low-density a-InGaZnO4 (ρ = 5.53 g/cm³), Zn atom (bonded to 4 O; 3.40 Å from the defect) at interstitial H (charge -1; as a hydroxyl; nearest metals Zn at 2.4 Å, In at 2.5 Å, In at 2.5 Å, In at 2.6 Å and Ga at 2.9 Å) by HSE06 on r²SCAN geometries (remark: such values missed their lab check; a learned potential made the glass; it may ionize in a larger cell; metals trap two of the electrons, and in HSE06 such forms are almost never as stable as charge +1) → C_Q(⁶⁷Zn) 23.7 MHz